[Mn(C6H5O7)(OH)(H2O)4]2- in aqueous media, distorted octahedral, sextet, ligand bound by 1 carboxyl O, protonated at alcohol O; ligand, in any protonation state: citrate / B3LYP-D4/C-PCM with no outer waters / length of the bond between Mn and the carboxyl O of the ligand: 2.148 angstrom / Mn–O(hydroxide) bond distance: 2.059 angstrom / length of the shortest Mn–OH₂ bond: 2.232 angstrom / maximum Mn–O distance to coordinated water: 2.509 angstrom